First-principles data

compound, case, functional, remark, result
one He atom on free-standing graphene with a four-atom hole (one C and its three neighbours), TS geometry for crossing the membrane, r2SCAN+rVV10, -, "distance from the midplane of the sheet 0.00 Å; distance to the centre of the defect measured parallel to the sheet 0.00 Å; partial charge on He (Bader) -0.03 e; smallest separation between the guest helium and any carbon atom of the host sheet 2.27 Å; enlargement of the opening, measured as the mean in-plane movement of the guest's nearest neighbours away from it 0.02 Å; greatest distance by which a membrane atom is displaced 0.02 Å"
Cl diffusion along the Σ7 (111) twist grain boundary in fcc Cu, -, RPBE, the same calculation in r2SCAN missed its lab check, "Q along [3-2-1] (formation + migration) 1.17 eV; Q along [14-5] (formation + migration) 1.17 eV; activation energy in the easiest direction minus the bulk value -0.07 eV; Q_gb − Q_v + E_seg (minimum over directions, E_seg < 0 for segregation) -0.57 eV"